DFT results

## LiTl2VCl5 (Cmc21)
r2SCAN+U+rVV10 results
average volume per atom: 25 Å^3/atom

## La<sub>2</sub>Ni<sub>3</sub>RuGe<sub>4</sub> (P-4m2, #115)
r2SCAN results
⟨ε<sub>2</sub>^inter⟩ (800–2500 nm): 36